Compound & Space group & Case & Functional & Remark & Result \\
\hline
non-crystalline In-Ga oxide of metal composition In:Ga = 1:1 & - & O atom (bonded to 2 In and 1 Ga; 3.97 Å from the defect) at interstitial H (charge -1; as a hydroxyl; nearest metals Ga at 2.3 Å, Ga at 2.5 Å, In at 2.6 Å, Ga at 2.6 Å and In at 2.9 Å) & LAK on r2SCAN geometries & such values missed their lab check; a learned potential made the glass; metals trap two of the electrons, and in HSE06 such forms are almost never as stable as charge +1; includes a lasting rearrangement of the glass & quadrupole coupling C_Q of ¹⁷O 6.73 MHz \\
ZrB2 & P6/mmm, #191 & vacancy-assisted Sb migration, substituting for Zr, as a complex with a vacant Zr site & optB86b-vdW on r2SCAN geometries & not checked against measurements; may not be converged with the cell's size & solute-vacancy binding energy (positive if they attract) 0.63 eV \\
reaction H2O* → OH* + H* on Rh(211) precovered with 1.7 hfac per nm² & - & 1.78 nm² cell, hfac: hexafluoroacetylacetonate & r2SCAN+rVV10//rev-vdW-DF2 & the same calculation in rev-vdW-DF2 missed its lab check on clean surfaces' barriers; the layer has a lower arrangement that the search missed; counts from the reactant's rearranged layer; the search may have missed a lower arrangement of the layer; the slab's lower magnetic state isn't used; the clean surface's cell may differ in width & energy of the transition state less that on the clean surface, both relative to the gas 0.11 eV \\
non-crystalline In-Ga oxide of metal composition In:Ga = 2:1 & - & O atom (bonded to 3 In and 1 Ga; 2.79 Å from the defect) at an O vacancy with one H 4.1 Å away (charge -1; as H on metal; the missing O was bonded to 1 In and 2 Ga; the metals nearest to the vacant site are In at 1.6 Å, In at 1.6 Å, In at 2.9 Å, In at 3.2 Å and Ga at 3.5 Å) & LAK on r2SCAN geometries & such values missed their lab check; a learned potential made the glass; metals trap two of the electrons, and in HSE06 such forms are almost never as stable as charge +1 & quadrupole coupling C_Q of ¹⁷O 2.40 MHz \\
SiGe:Se (F-43m, N_Se = 7.3×10²⁰ cm⁻³, 3.12% of Ge sites) & - & ordered alloy, neutral dopants in a periodic supercell, undoped r2SCAN lattice parameters, without SOC & HSE06 on r2SCAN geometries & not checked against measurements; its carriers are neither clearly free nor bound; the conduction band edge is ill-defined & shift on doping of the lowest level into which the conduction band edge splits -0.339 eV; spectral weight of the lowest level into which the conduction band edge splits 45 %; shift on doping of the second-lowest level into which the conduction band edge splits 0.015 eV; spectral weight of the second-lowest level into which the conduction band edge splits 24 %; shift on doping of the third-lowest level into which the conduction band edge splits 0.248 eV; spectral weight of the third-lowest level into which the conduction band edge splits 29 % \\
otherwise clean InP(111)A-2×2 & - & reaction H2(g) + CH3* → H* + CH4(g) (exchange with a surface group; the molecule's H atom bonds to the surface group's C atom, and the rest of the molecule stays on the surface) at a surface In atom, H bonded to a neighbouring P, A = 1.80 nm² per cell & r2SCAN+rVV10 & - & H-C distance at the transition state (a bond that the reaction forms) 1.49 Å; H-H distance at the transition state (a bond that the reaction breaks) 0.97 Å; In-C distance at the transition state (a bond that the reaction breaks) 2.42 Å; lower bound on the transition state's imaginary frequency 1025 cm-1 \\
c-BN & - & C_B-C_B pair, charge -1, spin 1/2, about C1 symmetry, nucleus: C with 1 C at 1.45 Å and 3 N at 1.47 to 1.49 Å, part of the defect, 1.45 Å from the atom with the most spin & HSE06 & this charge is never the stable one & isotropic ¹³C hyperfine coupling a -20.2 MHz; axial ¹³C hyperfine coupling b (A∥ = a + 2b) -2.96 MHz; net spin on the atom (in its Voronoi cell) 0.004 electrons; net s spin on the atom (in its PAW sphere) -0.003 electrons; net p spin on the atom (in its PAW sphere) -0.007 electrons \\
gaseous SCl2 & - & name: sulfur dichloride & binary-encounter-Bethe (BEB) theory on G0W0 levels//ωB97X-D3(BJ) & not checked against measurements & total electron-impact ionization cross section at 10 eV 0.0586 Å²; total electron-impact ionization cross section at 12 eV 0.401 Å²; total electron-impact ionization cross section at 15 eV 1.60 Å²; total electron-impact ionization cross section at 20 eV 4.16 Å²; total electron-impact ionization cross section at 30 eV 7.52 Å²; total electron-impact ionization cross section at 50 eV 10.1 Å² \\
a-In–Ga–Zn–O with cation ratio In:Ga:Zn = 5:1:6 & - & Zn atom (bonded to 4 O; 3.98 Å from the defect) at an O vacancy holding one H (charge +1; as H on metal; the missing O was bonded to 3 In and 1 Zn; nearest metals Zn at 2.0 Å, In at 2.3 Å, In at 2.4 Å, In at 2.8 Å and In at 2.8 Å) & r2SCAN & not checked against measurements; a learned potential made the glass; without the cell's charged background, about 0.2 eV higher per unit of positive charge; with the core hole its sign may differ & initial-state Zn 1s binding-energy shift (relative to its element's mean in the defect-free film) -0.30 eV; initial-state Zn 1s binding-energy shift (relative to the same atom without the defect) 0.00 eV \\
N vacancy near the interface of SiO2 on Si3N4 (model 2) & - & distance to interface 2 = 6.3 Å, in a-Si3N4, Si coordination number 3 & HSE06 & one site in one model; this method missed its lab check & isotropic Si-29 hyperfine coupling of the atom with the most spin (charge state +2) -1107.4 MHz \\
monoclinic β polymorph of Ga2O3 (C2/m) with Ga-site Re doping (site fraction 4.17%, dopant density 1.6×10²¹/cm³) & - & neutral impurity under periodic boundary conditions, site surrounded by 6 O, site-symmetry group m (Cs), cell held at the undoped r2SCAN lattice, without spin-orbit coupling & r2SCAN & not checked against measurements; dopant states pin the Fermi level, so the carrier count is an estimate & mean energy of the second-lowest minority-spin Re d level in the conduction band (above the valence band edge) 4.79 eV; bottom of the second-lowest minority-spin Re d level in the conduction band (above the valence band edge) 4.61 eV; top of the second-lowest minority-spin Re d level in the conduction band (above the valence band edge) 5.01 eV; filling of the second-lowest minority-spin Re d level in the conduction band 0.0 %; share on Re of the second-lowest minority-spin Re d level in the conduction band 73 % \\
amorphous Ga-Zn oxide (Ga:Zn = 1:1) & - & O atom (neighbours Ga at 1.86 Å (which has 4 O), Ga at 1.86 Å (5 O), Zn at 2.21 Å (4 O), Zn at 2.27 Å (5 O); 2.61 Å from the defect) at an O vacancy (charge +2; the missing O was bonded to 2 Ga and 1 Zn; nearest metals Zn at 1.5 Å, Ga at 2.1 Å, Ga at 2.9 Å, Zn at 3.1 Å and Ga at 3.3 Å), 1 eV broadening, energy scale calibrated to ZnO's measured peak & r2SCAN with a full core hole & such values missed their lab check; a learned potential made the glass; includes a lasting rearrangement of the glass & onset of the O K-edge absorption (where the cross-section reaches 0.25 Mb) 532.37 eV; centroid of the O K-edge absorption (over 528 to 548 eV) 538.64 eV; peak energy of the O K-edge absorption (1st of 3 peaks) 535.1 eV; peak energy of the O K-edge absorption (2nd of 3 peaks) 540.5 eV; peak energy of the O K-edge absorption (3rd of 3 peaks) 543.8 eV \\